Computed values

gaseous MoOS, name: oxosulfidomolybdenum by binary-encounter-Bethe (BEB) theory on G0W0 levels//ωB97X-D3(BJ) (remark: not checked against measurements) → electron-impact ionization rate coefficient (Maxwellian electrons, kT = 2 eV) 6.2e-16 m³/s, electron-impact ionization rate coefficient (Maxwellian electrons, kT = 3 eV) 4.1e-15 m³/s, electron-impact ionization rate coefficient (Maxwellian electrons, kT = 5 eV) 2.2e-14 m³/s, electron-impact ionization rate coefficient (Maxwellian electrons, kT = 10 eV) 9.5e-14 m³/s
wurtzite ZnO, Sn$_\text{Zn}$–Ag$_\text{Zn}$, charge +2, spin 1/2, about C1 symmetry, nucleus: Ag with 4 O at 2.03 to 2.51 Å, part of the defect and with the most spin by r2SCAN on HSE06 geometries (remark: transition-metal guests' couplings missed their lab check; the orbital term is left out, and may be large) → isotropic ¹⁰⁷Ag hyperfine coupling a 50.5 MHz, axial ¹⁰⁷Ag hyperfine coupling b (A∥ = a + 2b) 21.8 MHz
I-adsorbed TiN(100) (θ = 1.4 I/nm², initially adsorbate-free surface), reaction HI(g) → I(surface) + 1/2 H2(g), cell area 0.71 nm² by rev-vdW-DF2//r2SCAN+rVV10 (remark: not checked against measurements) → mean reaction energy (from zero up to this coverage) -1.79 eV
the aqueous cleavage of the Si-O bond of Si(OH)3-OSi(CH3)3 (a cluster model of a silylated oxide or low-k film) by OH⁻, 3 further explicit waters, etchant at 1 mol/L, associative path by ωB97M-V/SMD//B3LYP-D4 (remark: this method missed its lab check) → electronic energy of the reactant complex relative to the separated reactants -89.7 kJ/mol, electronic energy of the first transition state relative to the separated reactants (Si-O forms) -38.7 kJ/mol, electronic energy of the intermediate relative to the separated reactants (adduct) -65.6 kJ/mol, electronic energy of the second transition state relative to the separated reactants (Si-O breaks) -44.1 kJ/mol, electronic energy of the product complex relative to the separated reactants -73.7 kJ/mol